Computed values

We ran r2SCAN meta-GGA on the (010) surface of BaMgH4 (Cmcm) (ending in 2 H over Ba) and found that its average surface stress (fxx + fyy)/2 (positive in tension) is 0.3 N/m. When the (110) Al3 Co5 surface (No. 65) (terminated by a half layer of CoAl over CoAl and 2 Co) is calculated with r2SCAN meta-GGA, the average surface stress (fxx + fyy)/2 (positive in tension) is 2.1 N/m. We ran r2SCAN meta-GGA on the (110) Al8 Ca1 Fe4 surface (No. 139) (terminated by a half layer of CaFe2 over 2 Al) and found that its average surface stress (fxx + fyy)/2 (positive in tension) is 0.6 N/m. We ran r2SCAN meta-GGA on the (10-10) Co2 Ga3 surface (No. 164) (terminated by a half layer of Ga over CoGa) and found that its average surface stress (fxx + fyy)/2 (positive in tension) is 0.8 N/m.